First-principles data

| Formula | Symmetry | Method | Result |
|---|---|---|---|
| SiP | I4mm | r²SCAN+rVV10 | product of resistivity and electron mean free path in the ab plane 7.670 10⁻¹⁶ Ω m²; (ρλ)_c 59.44 10⁻¹⁶ Ω m² |
| Y2SbO2 | I4/mmm | PBEsol | volume per atom 19.1 Å³/atom |